{"compound": "LaYFe2CGe2", "space_group": "Cm", "system": "(010) surface, 8.0 Å film", "method": "HSEsol", "net magnetic moment [μB per atom]": 0.58}
{"compound": "FeRhNi2", "space_group": "I4/mmm", "system": "(100) facet, d_slab = 8.9 Å", "method": "DFT-LDA", "net magnetic moment [μB per atom]": 1.20}
{"compound": "Li3NdBi2", "space_group": "P-3m1", "system": "(10-10) facet, d_slab = 8.1 Å", "method": "PBEsol+SOC", "net magnetic moment [μB per atom]": 0.54}
{"compound": "FeCo2Ni5", "space_group": "Cmmm", "method": "WC", "net magnetic moment [μB per atom]": 1.13}
{"compound": "VPd2NiGe2", "space_group": "P-4m2", "system": "(001) facet, d_slab = 13.3 Å", "method": "DFT (PBEsol)", "net magnetic moment [μB per atom]": 0.35}
{"compound": "Mn3FeB2C2", "space_group": "Pm", "method": "r2SCAN+rVV10", "net magnetic moment [μB per atom]": 1.41}
{"compound": "FeCo4Ni4", "space_group": "I4/mmm", "system": "(001) facet, d_slab = 6.9 Å", "method": "rev-vdW-DF2", "net magnetic moment [μB per atom]": 1.36}
{"compound": "Hf5Fe4Pd", "space_group": "P4/mmm", "system": "(101) facet, d_slab = 9.1 Å", "method": "HSE12s", "net magnetic moment [μB per atom]": 0.60}
{"compound": "Na2CrF4", "space_group": "P21/c", "method": "DFT (PBEsol)", "net magnetic moment [μB per atom]": 0.57}
{"compound": "FeCuO3", "space_group": "R-3", "system": "(0001) facet, d_slab = 4.5 Å", "method": "PBEsol+SOC", "remark": "not the ground state", "net magnetic moment [μB per atom]": 0.59}
{"compound": "Ti3Mn4Cr", "space_group": "Im-3m", "method": "optB88-vdW", "net magnetic moment [μB per atom]": 0.11}
{"compound": "CrSnO4", "space_group": "I-4m2", "system": "(100) facet, d_slab = 5.7 Å", "method": "r2SCAN meta-GGA", "net magnetic moment [μB per atom]": 0.33}
{"compound": "TaCrAlC", "space_group": "P63mc", "system": "(10-10) facet, d_slab = 12.9 Å", "method": "AM05", "net magnetic moment [μB per atom]": 0.15}
{"compound": "KSmPdO3", "space_group": "C2/m", "system": "(100) facet, d_slab = 6.3 Å", "method": "HSE12", "net magnetic moment [μB per atom]": 0.83}
{"compound": "Mn3Co2", "space_group": "C2/c", "system": "(001) surface, 5.8 Å film", "method": "r2SCAN meta-GGA", "net magnetic moment [μB per atom]": 2.74}
{"compound": "TiVO4", "space_group": "I-4m2", "method": "HLE17", "net magnetic moment [μB per atom]": 0.17}
{"compound": "Pt2Pd2Ni5", "space_group": "C2/m", "system": "(100) surface, 20.8 Å film", "method": "HSE06 hybrid DFT", "remark": "doubtful: the cells may be in different spin or electronic states, so their differences needn't come from the stated change", "net magnetic moment [μB per atom]": 0.70}
{"compound": "SrCuCo2F8", "space_group": "Cmmm", "method": "HISS", "net magnetic moment [μB per atom]": 0.58}
{"compound": "RuCoCu", "system": "film, in (10-10) orientation,, ca. 9 Å thick, outermost copper exchanged for platinum", "method": "HSE06 hybrid DFT", "net magnetic moment [μB per atom]": 1.03}
{"compound": "Fe3Pt4Ni4", "space_group": "Immm", "method": "r2SCAN meta-GGA", "net magnetic moment [μB per atom]": 1.27}
{"compound": "MnFe4Ni5", "space_group": "P4/m", "system": "(101) facet, d_slab = 8.9 Å", "method": "HSE06 hybrid DFT", "net magnetic moment [μB per atom]": 2.04}
{"compound": "Cu2MgZnP4O14", "space_group": "C2", "method": "mBJ", "net magnetic moment [μB per atom]": 0.09}
{"compound": "KRbMnF5", "space_group": "Pmmm", "method": "LDA+U", "net magnetic moment [μB per atom]": 0.50}
{"compound": "Co3PtPd2", "system": "film, in (100) orientation,, approximately 11 Å thick, indexed in the ordered unit cell, with Ni on the outermost Pd sites", "method": "HSE06 hybrid DFT", "net magnetic moment [μB per atom]": 1.36}
{"compound": "PbMn2O6", "space_group": "P-31m", "system": "(11-20) facet, d_slab = 7.4 Å", "method": "HSE12s", "remark": "not the ground state", "net magnetic moment [μB per atom]": 0.44}
{"compound": "double perovskite Ca2FeReO6", "system": "(010) facet, d_slab = 5.5 Å", "method": "r2SCAN meta-GGA", "net magnetic moment [μB per atom]": 0.50}
{"compound": "Ba2Mn3As2O2", "space_group": "I4/mmm", "method": "TM", "remark": "not the ground state", "net magnetic moment [μB per atom]": 0.83}
{"compound": "FeCoAl2", "system": "film, in (110) orientation,, roughly 8 angstroms thick", "method": "DFT (PBEsol)", "net magnetic moment [μB per atom]": 0.35}
{"compound": "H2MnOCl2", "space_group": "Pnma", "system": "(100) facet, d_slab = 4.4 Å", "method": "DFT (PBEsol)", "net magnetic moment [μB per atom]": 0.83}
{"compound": "Ti6Nb3Fe2Co", "space_group": "Cmmm", "method": "AM05", "net magnetic moment [μB per atom]": 0.03}
{"compound": "Fe2CoPt3", "space_group": "P2/m", "system": "(001) surface, 13.0 Å film", "method": "HSE06 hybrid DFT", "net magnetic moment [μB per atom]": 1.70}
{"compound": "Fe2Co3", "system": "(0001) film, about 10 Å thick ({111} on the underlying cubic axes), with Mn for the outermost Fe", "method": "PBEsol+SOC", "remark": "doubtful", "net magnetic moment [μB per atom]": 0.38}